gas-phase DEA channel Fe(PF3)3 + e⁻ → Fe(PF3)2 + PF3⁻ by PBE0-D3(BJ)//ωB97X-D3(BJ) (remark: not checked against measurements) => thermochemical threshold energy at 0 K 1.85 eV
the gas-phase dissociative ionization e⁻ + GaCl3(OMe2) → GaCl2(OMe2) + Cl⁺ + 2 e⁻ by B2GP-PLYP-D3(BJ)//ωB97X-D3(BJ) (remark: not checked against measurements) => thermochemical threshold energy at 0 K 17.33 eV
gas-phase dissociative ionization e⁻ + BF3(PMe3) → BF3 + PMe3⁺ + 2 e⁻ by ωB97M-V//ωB97X-D3(BJ) (remark: not checked against measurements) => thermochemical threshold energy at 0 K 8.44 eV
gas-phase dissociative ionization e⁻ + RuEt → Ru + C2H5⁺ + 2 e⁻ by ωB97M-V//ωB97X-D3(BJ) (remark: not checked against measurements; a species has a lower, rearranged form; an atom's spin-orbit lowering may be too small) => thermochemical threshold energy at 0 K 10.14 eV
MoS + F⁻ channel of DEA to gaseous MoSF by PBE0-D3(BJ)//ωB97X-D3(BJ) (remark: not checked against measurements) => thermochemical threshold energy at 0 K 2.26 eV
gas-phase dissociative ionization e⁻ + HfCp2(OMe)2 → HfCp2(OMe)⁺ + OCH3 + 2 e⁻ by PBE0-D3(BJ)//ωB97X-D3(BJ) (remark: not checked against measurements) => thermochemical threshold energy at 0 K 9.50 eV
CClBr2 + H⁻ channel of DEA to gaseous CHClBr2 by ωB97M-V//ωB97X-D3(BJ) (remark: not checked against measurements) => thermochemical threshold energy at 0 K 3.20 eV
gas-phase electron-impact dissociative ionization e + InCl3(AsH3) → InCl3⁺ + AsH3 + 2e by PBE0-D3(BJ)//ωB97X-D3(BJ) (remark: not checked against measurements) => thermochemical threshold energy at 0 K 11.44 eV
gas-phase ion-pair formation e⁻ + Ir(C5Me5)(C2H4) → Ir(C2H4)⁺ + C5Me5⁻ + e⁻ by PBE0-D3(BJ)//ωB97X-D3(BJ) (remark: not checked against measurements) => thermochemical threshold energy at 0 K 10.33 eV
the gas-phase dissociative electron attachment e⁻ + SiOCl → SiO⁻ + Cl by ωB97M-V//ωB97X-D3(BJ) (remark: not checked against measurements) => thermochemical threshold energy at 0 K 1.76 eV
electron-attachment-induced fragmentation of vapor-phase VOF3 into VOF2⁻ and neutral F by CCSD(T)//ωB97X-D3(BJ) (remark: not checked against measurements; some of this molecule's thresholds have a large triples correction) => thermochemical threshold energy at 0 K 3.04 eV
gas-phase dissociative ionization e⁻ + MgCp(NHMe) → Mg(NHMe) + Cp⁺ + 2 e⁻ by ωB97M-V//ωB97X-D3(BJ) (remark: not checked against measurements) => thermochemical threshold energy at 0 K 11.94 eV